Computed values

RPBE gives a single Co adatom on Co(0001) under 1.5% biaxial tensile strain a nearest-neighbour distance to Co at the saddle point for the most facile hop of 2.23 Å, a saddle-point height over the outermost atom of the clean surface, lowest-energy hopping path of 1.73 Å, a net Bader charge at the saddle point of the lowest-energy hopping path of 0.04 e and an absolute Hirshfeld spin moment of the adatom at the saddle point of the easiest hop of 2.18 Bohr magnetons.